crystal  case  method  remark  result
w-GaN:Dy with Dy at 8.33% of cation sites  stress-free, one quasi-random Ga44Dy4N48 cell, lowest unconstrained path found for polarization reversal in 48 formula units  HSE06 on r2SCAN+rVV10 geometries  not checked against measurements  switching barrier E_b 92.2 meV per formula unit
Y/Nb co-substituted Pca2₁ HfO2 (Y on 3.12% of cation sites, Nb on 3.12% of cation sites)  stress-free, one quasi-random Hf30YNbO64 cell, uniform polarization reversal with oxygen crossing the cation planes, through Pbcm  PBEsol  not checked against measurements  switching barrier E_b 162.3 meV per formula unit; energy of the polarization-reversed state with respect to the starting state, for a fixed dopant arrangement 0.4 meV per formula unit; switched charge density along c divided by two (P_s) 67.7 μC/cm²
wurtzite Al0.67Sc0.33N with Ca on 4.17% of the cation sites and O on 4.17% of the anion sites  stress-free, one quasi-random Al30Sc16Ca2N46O2 cell, lowest unconstrained path found for polarization reversal in 48 formula units  HSE06 on r2SCAN+rVV10 geometries  not checked against measurements  switching barrier E_b 61.6 meV per formula unit
polar orthorhombic (Pca21) ZrO2 with Y on 6.25% of the cation sites and compensating vacancies on 1.56% of the O sites  stress-free, one quasi-random Zr30Y2O63 cell, uniform polarization reversal with oxygen crossing the cation planes, through Pbcm  r²SCAN  not checked against measurements  switching barrier E_b 144.4 meV per formula unit; energy of the polarization-reversed state with respect to the starting state, for a fixed dopant arrangement 2.6 meV per formula unit; switched charge density along c divided by two (P_s) 67.9 μC/cm²
Pca21-phase HfO2 with W on 6.25% and vacancies on 3.12% of the cation sites, the vacancies compensating the dopant charge  stress-free, one quasi-random Hf29W2O64 cell, uniform polarization reversal with oxygen crossing the cation planes, through Pbcm  r2SCAN+rVV10  not checked against measurements  switching barrier E_b 155.9 meV per formula unit; energy of the polarization-reversed state with respect to the starting state, for a fixed dopant arrangement 2.9 meV per formula unit; switched charge density along c divided by two (P_s) 68.4 μC/cm²
polar orthorhombic (Pca21) HfO2 with Ca on 3.12% of the cation sites and compensating vacancies on 1.56% of the O sites  (111) film at +3% biaxial strain, one quasi-random Hf31CaO63 cell, uniform polarization reversal with the polar and spacer layers swapping roles  PBEsol  not checked against measurements; another path to the same state is lower  switching barrier E_b 49.5 meV per formula unit
polar Pca2₁ Hf0.5Zr0.5O2 containing Gd on 6.25% of cation sites together with compensating O-site vacancies on 1.56% of O sites  (111) film at +1% biaxial strain, one quasi-random Hf15Zr15Gd2O63 cell, uniform polarization reversal with oxygen crossing the cation planes, through Pbcm  HSE06 on r2SCAN+rVV10 geometries  not checked against measurements  switching barrier E_b 176.2 meV per formula unit
polar orthorhombic (Pca21) ZrO2 with Sc on 6.25% of the cation sites and F on 3.12% of the anion sites  stress-free, one quasi-random Zr30Sc2O62F2 cell, uniform polarization reversal with the polar and spacer layers swapping roles  HSE06 on r2SCAN+rVV10 geometries  not checked against measurements; the band's highest image may be no saddle; may be too low, as this method's own top may lie elsewhere; another path to the same state is lower  switching barrier E_b 54.3 meV per formula unit
HfO2 in the polar orthorhombic phase (space group Pca2_1, No. 29) with uncompensated V_O on 1.56% of O sites  (111) film at +2% biaxial strain, Hf32O63 cell, uniform polarization reversal with the polar and spacer layers swapping roles  r2SCAN+rVV10  not checked against measurements; another path to the same state is lower  switching barrier E_b 75.1 meV per formula unit
Lu/Ta co-substituted Pca2₁ HfO2 (Lu on 12.5% of cation sites, Ta on 12.5% of cation sites)  stress-free, one quasi-random Hf24Lu4Ta4O64 cell, uniform polarization reversal through the tetragonal structure  LDA  not checked against measurements  switching barrier E_b 67.0 meV per formula unit; energy of the polarization-reversed state with respect to the starting state, for a fixed dopant arrangement -1.2 meV per formula unit; switched charge density along c divided by two (P_s) 56.9 μC/cm²
w-AlN:Gd with Gd at 16.7% of cation sites  (0001) film at 0% biaxial strain, one quasi-random Al40Gd8N48 cell, uniform polarization reversal through the layered hexagonal structure  r2SCAN+rVV10  not checked against measurements  switching barrier E_b 429.8 meV per formula unit; energy of the polarization-reversed state with respect to the starting state, for a fixed dopant arrangement 7.3 meV per formula unit
Y/Ta co-substituted Pca2₁ Hf0.5Zr0.5O2 (Y on 12.5% of cation sites, Ta on 12.5% of cation sites)  stress-free, one quasi-random Hf12Zr12Y4Ta4O64 cell, lowest unconstrained path found for polarization reversal in 32 formula units  PBEsol  not checked against measurements  switching barrier E_b 30.1 meV per formula unit
polar orthorhombic HfO2 (space group Pca2₁)  (111) film at -3% biaxial strain, lowest unconstrained path found for polarization reversal in 32 formula units  r2SCAN+rVV10  not checked against measurements; the path passes a structure below both polar states  switching barrier E_b 20.8 meV per formula unit
w-GaN:Lu with Lu at 16.7% of cation sites  stress-free, one quasi-random Ga40Lu8N48 cell, uniform polarization reversal through the layered hexagonal structure  LDA  not checked against measurements  switching barrier E_b 340.5 meV per formula unit; energy of the polarization-reversed state with respect to the starting state, for a fixed dopant arrangement 1.5 meV per formula unit; switched charge density along c divided by two (P_s) 125.6 μC/cm²
polar orthorhombic (Pca21) ZrO2 with Ca on 3.12% of the cation sites and compensating vacancies on 1.56% of the O sites  (111) film at +1% biaxial strain, one quasi-random Zr31CaO63 cell, uniform polarization reversal with oxygen crossing the cation planes, through Pbcm  r2SCAN+rVV10  not checked against measurements  switching barrier E_b 137.7 meV per formula unit; energy of the polarization-reversed state with respect to the starting state, for a fixed dopant arrangement -0.4 meV per formula unit; switched charge density along c divided by two (P_s) 66.9 μC/cm²; out-of-plane spontaneous polarization 38.5 μC/cm²
polar Pca2₁ Hf0.5Zr0.5O2 containing La on 6.25% of cation sites together with compensating O-site vacancies on 1.56% of O sites  (001) film at -1% biaxial strain, one quasi-random Hf15Zr15La2O63 cell, lowest unconstrained path found for polarization reversal in 32 formula units  r²SCAN  not checked against measurements  switching barrier E_b 39.3 meV per formula unit
polar orthorhombic (Pca21) ZrO2 with Ge on 9.38% of the cation sites  stress-free, one quasi-random Zr29Ge3O64 cell, lowest unconstrained path found for polarization reversal in 32 formula units  PBEsol  not checked against measurements; the polar phase is strongly distorted; the path passes a structure below both polar states  switching barrier E_b 2.5 meV per formula unit
polar Pca2₁ Hf0.5Zr0.5O2 containing Cd on 6.25% of cation sites together with compensating O-site vacancies on 3.12% of O sites  stress-free, one quasi-random Hf15Zr15Cd2O62 cell, lowest unconstrained path found for polarization reversal in 32 formula units  r2SCAN+rVV10  not checked against measurements  switching barrier E_b 29.5 meV per formula unit
wurtzite-type AlN with magnesium substituted on 25% and tantalum on 12.5% of the cation sites  (0001) film at +2% biaxial strain, one quasi-random Al30Mg12Ta6N48 cell, uniform polarization reversal through the layered hexagonal structure  r2SCAN+rVV10  not checked against measurements  switching barrier E_b 102.7 meV per formula unit; energy of the polarization-reversed state with respect to the starting state, for a fixed dopant arrangement -0.8 meV per formula unit; switched charge density along c divided by two (P_s) 110.1 μC/cm²
w-Al0.75Sc0.25N:Y with Y at 8.33% of cation sites  (0001) film at +1% biaxial strain, one quasi-random Al32Sc12Y4N48 cell, lowest unconstrained path found for polarization reversal in 48 formula units  r2SCAN+rVV10  not checked against measurements  switching barrier E_b 60.4 meV per formula unit
polar Pca2₁ ZrO2 containing Y on 6.25% of cation sites together with compensating O-site vacancies on 1.56% of O sites  (111) film at -1% biaxial strain, one quasi-random Zr30Y2O63 cell, lowest unconstrained path found for polarization reversal in 32 formula units  LDA  not checked against measurements  switching barrier E_b 23.2 meV per formula unit
wurtzite GaN with Sc on 50% of the cation sites, with the dopants filling adjacent basal planes in turn  stress-free, Ga24Sc24N48 cell, lowest unconstrained path found for polarization reversal in 48 formula units  PBEsol  not checked against measurements  switching barrier E_b 69.6 meV per formula unit
wurtzite-type AlN with zinc substituted on 4.17% and vanadium on 2.08% of the cation sites  stress-free, one quasi-random Al45Zn2VN48 cell, lowest unconstrained path found for polarization reversal in 48 formula units  HSE06 on r2SCAN+rVV10 geometries  not checked against measurements  switching barrier E_b 87.1 meV per formula unit
polar orthorhombic (Pca21) ZrO2 with Sb on 18.8% of the cation sites and compensating vacancies on 4.69% of the O sites  stress-free, one quasi-random Zr26Sb6O61 cell, uniform polarization reversal with oxygen crossing the cation planes, through Pbcm  r²SCAN  not checked against measurements  switching barrier E_b 161.3 meV per formula unit; energy of the polarization-reversed state with respect to the starting state, for a fixed dopant arrangement 57.2 meV per formula unit; switched charge density along c divided by two (P_s) 74.3 μC/cm²
w-Al0.75Sc0.25N:Ga with Ga at 16.7% of cation sites  (0001) film at +1% biaxial strain, one quasi-random Al28Sc12Ga8N48 cell, lowest unconstrained path found for polarization reversal in 48 formula units  LDA  not checked against measurements  switching barrier E_b 76.5 meV per formula unit
polar orthorhombic (Pca21) Hf0.5Zr0.5O2 with Ge on 3.12% of the cation sites and uncompensated vacancies on 3.12% of the O sites  stress-free, one quasi-random Zr16Hf15GeO62 cell, uniform polarization reversal with oxygen crossing the cation planes, through Pbcm  HSE06 on r2SCAN+rVV10 geometries  not checked against measurements  switching barrier E_b 167.7 meV per formula unit
polar orthorhombic (Pca21) HfO2 with Ti on 6.25% of the cation sites  (111) film at +2% biaxial strain, one quasi-random Hf30Ti2O64 cell, uniform polarization reversal with oxygen crossing the cation planes, through Pbcm  r²SCAN  not checked against measurements  switching barrier E_b 190.6 meV per formula unit; energy of the polarization-reversed state with respect to the starting state, for a fixed dopant arrangement 5.3 meV per formula unit; switched charge density along c divided by two (P_s) 76.4 μC/cm²
La/Ta co-substituted Pca2₁ Hf0.5Zr0.5O2 (La on 3.12% of cation sites, Ta on 3.12% of cation sites)  stress-free, one quasi-random Hf15Zr15LaTaO64 cell, uniform polarization reversal through the tetragonal structure  r2SCAN+rVV10  not checked against measurements  switching barrier E_b 56.6 meV per formula unit; energy of the polarization-reversed state with respect to the starting state, for a fixed dopant arrangement -3.3 meV per formula unit; switched charge density along c divided by two (P_s) 52.8 μC/cm²
aluminum- and titanium-doped Pca2_1 Hf0.5Zr0.5O2 with the two dopants on 12.5% and 6.25% of the cation sites respectively and 3.12% of the O sites vacant for charge compensation  stress-free, one quasi-random Hf13Zr13Al4Ti2O62 cell, uniform polarization reversal with the polar and spacer layers swapping roles  LDA  not checked against measurements; a more distorted form of the stress-free polar phase is lower  switching barrier E_b 25.2 meV per formula unit; energy of the polarization-reversed state with respect to the starting state, for a fixed dopant arrangement -3.9 meV per formula unit; switched charge density along c divided by two (P_s) 43.4 μC/cm²
Gd/F co-substituted polar orthorhombic Hf0.5Zr0.5O2, Gd at 6.25% of the cation sublattice and F at 3.12% of the anion sublattice  stress-free, one quasi-random Hf15Zr15Gd2O62F2 cell, uniform polarization reversal through the tetragonal structure  PBEsol  not checked against measurements  switching barrier E_b 56.3 meV per formula unit; energy of the polarization-reversed state with respect to the starting state, for a fixed dopant arrangement 12.6 meV per formula unit; switched charge density along c divided by two (P_s) 50.5 μC/cm²
wurtzite AlN with La on 8.33% of the cation sites  (0001) film at 0% biaxial strain, one quasi-random Al44La4N48 cell, lowest unconstrained path found for polarization reversal in 48 formula units  r2SCAN+rVV10  not checked against measurements  switching barrier E_b 58.6 meV per formula unit
wurtzite AlN with B on 16.7% of the cation sites, with the dopants filling adjacent basal planes in turn  stress-free, Al40B8N48 cell, lowest unconstrained path found for polarization reversal in 48 formula units  LDA  not checked against measurements  switching barrier E_b 82.3 meV per formula unit